Computed values

crystal, system, theory, remark, desorption energy of the gaseous product [eV]
"silanol-terminated alpha-cristobalite SiO2 (101) surface, 4.9 OH nm⁻², all single silanols", "etch step (*NH)3SiF + HF(g) + HF(g) → (*NH)2SiF2 + *NH2 + HF(g) (HF breaking the Si-N back bond, with a second HF as the proton's relay; NH in place of three of the site's O neighbours), lateral cell area of 1.63 nm²", HSE06-D3(BJ)//r2SCAN+rVV10, not checked against measurements; a better way to the gas may need less, 0.51